Simulation summary

Within PBE against the same mixture, LaRu3B2 (space group P6/mmm) (compare: mixture) is found to have a PBE energy relative to the mixture of competing phases of 30 meV per atom. YFe2B2 (space group I4/mmm) (compare: mixture) was studied in PBE against the same mixture, where its PBE energy relative to the mixture of competing phases equals -66 meV per atom. Ti2FeRh5B2 (space group P4/mbm) (compare: mixture) was studied in PBE against the same mixture, where its PBE energy relative to the mixture of competing phases equals 63 meV per atom. PaB12 (space group Fm-3m) (compare: mixture) was studied in PBE against the same mixture, where its PBE energy relative to the mixture of competing phases equals -60 meV per atom. Within PBE against the same mixture, Ta8HgSe (space group P4mm) (compare: mixture) is found to have a PBE energy relative to the mixture of competing phases of 89 meV per atom. CsLa2I5 (space group I4/mcm) (compare: mixture) was studied in PBE against the same mixture, where its PBE energy relative to the mixture of competing phases equals 42 meV per atom. TiVC2 (space group I41/amd) (compare: mixture) was studied in PBE against the same mixture, where its PBE energy relative to the mixture of competing phases equals 42 meV per atom. Within PBE against the same mixture, Mn2CuGa (space group P4/nmm) (compare: mixture) is found to have a PBE energy relative to the mixture of competing phases of -23 meV per atom. Within PBE against the same mixture, MgBe2H6 (space group Ibam) (compare: mixture) is found to have a PBE energy relative to the mixture of competing phases of 15 meV per atom. Within PBE against the same mixture, NaC6 (space group P63/mmc) (compare: mixture) is found to have a PBE energy relative to the mixture of competing phases of 37 meV per atom. Within PBE against the same mixture, BaSrZr2O6 (space group Imm2) (compare: mixture) is found to have a PBE energy relative to the mixture of competing phases of 11 meV per atom. Within PBE against the same mixture, demicheleite-(Cl) (bismuth thiochloride) (space group Pnma) (compare: mixture) is found to have a PBE energy relative to the mixture of competing phases of -40 meV per atom.